First-principles data

Q: What does r²SCAN+rVV10 give for ZrNbMoS5 [P-1]?
A: The magnetization M is 0.00 μB/atom.

Q: What does r²SCAN+rVV10 give for WZnS4 [I-4, #82]?
A: The volume per atom is 23.8 Å³ per atom.

Task: estimate the DFT-r2SCAN result for Ti2ZnTe4 [Fd-3m, #227].
Answer: ΔH_f -0.74 eV per atom

Q: What does DFT-r2SCAN give for SnCa2N2 [Cmce, #64]?
A: The volume per atom is 17.1 Å³ per atom.

Q: What does GW (G0W0@r²SCAN) give for SnPb3Te4 [P4/mmm, #123]?
A: The calculated band gap is 0.71 eV.

Task: estimate the r²SCAN+rVV10 result for ZrAsTe [Immm, #71].
Answer: theoretical density 7.15 g/cc, energy of cohesion 4.88 eV per atom and electronic density of states at the Fermi level N(E_F) 0.09 per eV per atom

Q: What does r²SCAN+rVV10 give for Be4Mg3As4Se [R-3m, #166]?
A: The ΔH_f is -0.61 eV per atom.

Task: estimate the LDA against the same mixture result for Be8Ni4Sc [I4/mmm, #139] (compare: mixture).
Answer: LDA decomposition energy (compound minus competing-phase mixture) 40 meV per atom

Q: What does DFT-r2SCAN give for ScSi2O6 [C2/m]?
A: The calculated minimum direct band gap is 4.06 eV.

Task: estimate the DFT-r2SCAN result for Cu3GaO6 [R-3m].
Answer: magnetization M 0.00 μB/atom

Task: estimate the DFT-r2SCAN result for Ru2Ti [Cm, #8].
Answer: magnetization M 0.00 μB/atom

Q: What does DFT-r2SCAN give for Cu3W [P-3m1, #164]?
A: The ΔH_f is 0.29 eV per atom.